Calculations on Zn3BeSe4 (space group R3m) with DFT (r2SCAN) yield a shear modulus μ of 33 GPa and a tensile modulus of 86 GPa.

With DFT (r2SCAN), we obtain for ScHf4N4 (space group I4/m) a shear modulus μ of 140 GPa and a tensile modulus of 347 GPa.